Calculated properties

crystal, symmetry, case, functional, result
NbV3O8, Cmmm, +4.5% shear strain between [001] and [100], GGA-PBE, total magnetic moment per atom 0.3 μB/atom
beta-NaS, -, -, SCAN, calculated direct band gap 1.672 eV